Calculated properties

Crystal  Space group  Theory  Volume per atom [Å^3/atom]
orthorhombic Mg2CuZn  No. 63  r2SCAN  16.6
monoclinic BaPt2Ge2  No. 15  r2SCAN  23.3
orthorhombic CsK3Se2  No. 26  r2SCAN+rVV10  35.5
rhombohedral Ba6Pd2AgAu  No. 146  r2SCAN  42.8
Ba3Pd2Sb3  Cmcm  r2SCAN+rVV10  30.4
monoclinic Mn3O(SeO3)3  No. 12  r2SCAN+U  14.0
K3Mg2PdF9  P-3m1  r2SCAN  13.6
monoclinic Tl2MgVCl6  No. 14  r2SCAN+U  24.6
rhombohedral Ca3NiCu2Al6  No. 166  r2SCAN  18.1
trigonal Hf3CPN  No. 164  r2SCAN  13.9
Fe6AlSn  P4/mmm  r2SCAN  13.0
tetragonal Ti2TaCo  No. 123  r2SCAN  15.4